Relaxed structures from a DFT study of the aqueous cleavage of the Si-Si bond of SiH2-Si on an edge of a ten-atom cage cut from silicon and capped with H, as on a (100) face (a cluster model of silicon) by HF2⁻ with NH4⁺; 3 further explicit waters, its parts already together

They can include metastable forms and fragments. Learned potentials proposed many of the starting structures.

The reactants' complex (2 F, 27 H, 1 N, 3 O and 10 Si atoms, singlet), relaxed in B3LYP-D4 in a continuum of water:
43
pbc="F F F"
Si -3.87 -0.539 0.902
Si -3.978 -0.816 -1.426
Si -2.287 -2.292 -2.118
Si -0.181 -1.433 -1.537
Si -0.089 -1.175 0.793
Si -1.764 0.308 1.498
Si -1.4 2.378 0.455
Si -1.562 2.136 -1.874
Si -3.669 1.276 -2.447
Si 0.095 0.641 -2.602
F 3.203 0.676 2.962
F 3.481 -1.607 3.08
N 3.027 1.51 0.389
O 3.518 -2.822 0.657
O 3.766 -0.74 -1.101
O 1.01 1.871 3.955
H -4.939 0.398 1.348
H -4.094 -1.845 1.581
H -5.311 -1.368 -1.805
H -2.365 -2.487 -3.593
H -2.489 -3.62 -1.473
H 0.886 -2.375 -1.983
H -0.272 -2.501 1.447
H 1.237 -0.646 1.2
H -1.688 0.472 2.98
H -2.387 3.384 0.936
H -0.036 2.87 0.8
H -1.363 3.461 -2.532
H -3.769 1.139 -3.927
H -4.739 2.213 -2.003
H 1.443 1.199 -2.306
H -0.007 0.457 -4.077
H 3.348 -0.552 3.029
H 3.255 0.689 -0.225
H 3.097 1.22 1.395
H 2.076 1.838 0.192
H 3.685 2.273 0.202
H 2.701 -3.334 0.561
H 3.461 -2.41 1.549
H 3.635 -1.526 -0.512
H 3.261 -0.935 -1.905
H 1.788 1.384 3.597
H 0.285 1.228 3.94

The products' complex (2 F, 27 H, 1 N, 3 O and 10 Si atoms, singlet), relaxed in B3LYP-D4 in a continuum of water:
43
pbc="F F F"
Si -1.428 -0.034 3.746
Si 0.669 1.011 3.609
Si 0.83 2.288 1.628
Si -1.123 2.212 0.327
Si -1.595 -0.038 -0.127
Si -1.767 -1.346 1.83
Si -0.096 -2.989 1.713
Si 2.017 -1.966 1.65
Si 2.324 -0.651 3.569
Si -0.844 3.559 -1.59
F -1.502 4.975 -0.809
F -0.118 2.055 -2.465
N 1.332 -2.08 -2.622
O -1.727 0.597 -4.031
O -1.289 -2.058 -3.612
O 2.07 0.571 -2.05
H -1.491 -0.884 4.968
H -2.503 0.992 3.854
H 0.865 1.894 4.796
H 1.98 1.777 0.829
H 1.149 3.699 1.991
H -2.209 2.722 1.218
H -0.505 -0.621 -0.947
H -2.857 -0.167 -0.911
H -3.107 -1.999 1.901
H -0.152 -3.897 2.894
H -0.296 -3.819 0.491
H 3.093 -2.989 1.522
H 3.677 -0.029 3.559
H 2.229 -1.521 4.776
H 0.465 4.219 -1.83
H -1.87 3.585 -2.664
H 2.277 0.622 -1.104
H 1.618 -1.094 -2.398
H 1.381 -2.65 -1.772
H 1.968 -2.475 -3.323
H 0.347 -2.091 -2.99
H -2.631 0.872 -3.815
H -1.15 1.141 -3.445
H -1.896 -2.358 -2.918
H -1.498 -1.096 -3.737
H 2.086 -1.083 0.454
H 1.275 1.142 -2.164

An intermediate (2 F, 27 H, 1 N, 3 O and 10 Si atoms, singlet), relaxed in B3LYP-D4 in a continuum of water:
43
pbc="F F F"
Si -0.595 4.512 -1.295
Si 1.404 4.124 -0.127
Si 2.704 2.655 -1.414
Si 1.64 0.588 -1.763
Si -0.462 0.965 -2.748
Si -1.769 2.496 -1.544
Si -2.107 1.545 0.571
Si 0.003 0.989 1.441
Si 0.951 3.08 1.925
Si 1.452 -0.65 0.223
F 2.503 -2.019 -0.484
F -0.495 -4.519 -1.388
N -2.155 -2.543 -0.431
O 0.445 -4.231 2.417
O 1.444 -4.371 -0.055
O -1.532 -2.279 2.363
H -1.44 5.492 -0.553
H -0.297 5.11 -2.628
H 2.134 5.416 0.048
H 4.019 2.431 -0.746
H 2.995 3.281 -2.737
H 2.455 -0.121 -2.799
H -1.203 -0.33 -2.83
H -0.27 1.441 -4.149
H -3.05 2.747 -2.269
H -2.893 2.485 1.425
H -2.958 0.33 0.395
H -0.327 0.388 2.79
H 2.246 2.932 2.655
H 0.1 3.981 2.759
H 0.366 -1.651 0.373
H 2.466 -0.496 1.304
H 0.419 -4.453 -0.779
H -1.955 -1.676 -0.943
H -1.955 -2.402 0.582
H -1.553 -3.31 -0.808
H -3.144 -2.782 -0.558
H -0.239 -3.522 2.447
H 1.096 -3.985 3.092
H 1.883 -3.495 -0.237
H 1.117 -4.316 0.889
H -1.175 -1.408 2.613
H -2.271 -2.431 2.974

An intermediate (2 F, 27 H, 1 N, 3 O and 10 Si atoms, singlet), relaxed in B3LYP-D4 in a continuum of water:
43
pbc="F F F"
Si -1.473 2.933 2.354
Si -1.664 0.61 2.09
Si 0.429 -0.244 1.428
Si 1.98 1.445 0.925
Si 1.118 3.133 -0.462
Si -0.998 3.882 0.261
Si -2.609 3.172 -1.298
Si -2.378 0.859 -1.693
Si -3.204 0.117 0.386
Si 3.781 0.43 -0.17
F 4.014 -1.084 0.454
F 0.495 -2.663 -2.228
N 2.328 -3.46 -0.255
O 0.307 -4.21 1.545
O 0.413 -0.382 -2.828
O -1.457 -3.499 -0.439
H -2.756 3.49 2.873
H -0.414 3.269 3.349
H -2.02 -0.012 3.402
H 0.29 -1.107 0.229
H 1.023 -1.085 2.507
H 2.455 2.057 2.198
H 2.099 4.257 -0.479
H 1.041 2.597 -1.849
H -0.929 5.368 0.4
H -3.93 3.675 -0.797
H -2.346 3.974 -2.536
H -3.651 0.659 -2.502
H -3.34 -1.379 0.417
H -4.542 0.612 0.846
H 5.09 1.114 -0.036
H 3.474 0.205 -1.605
H 0.47 -1.604 -2.489
H 2.945 -2.7 0.062
H 1.758 -3.132 -1.059
H 1.671 -3.742 0.514
H 2.899 -4.262 -0.539
H 0.222 -3.621 2.31
H -0.411 -3.934 0.922
H 1.151 0.117 -2.439
H -0.441 0.039 -2.449
H -2.053 -2.765 -0.216
H -0.837 -3.132 -1.103
